Simulation summary

[r²SCAN on HSE06 geometries] alpha-quartz GeO2 [P3121, trigonal], F–Y complex (F_O–Y_Ge), charge +1, spin 1/2, about C1 symmetry, nucleus: Ge with 4 O at 1.73 to 1.80 Å, 1.8 Å from the atom with the most spin: e²qQ/h of ⁷³Ge = -17.8 MHz, Voronoi spin population of the atom = -0.010 electrons